First-principles data

- Ba2IrO4 (I4/mmm): DFT-r2SCAN (remark: has imaginary modes; without LO-TO splitting) highest optical phonon frequency at Γ 549 1/cm